QSGW run on PdBaTe (space group F-43m) finished: calculated Eg = 1.61 eV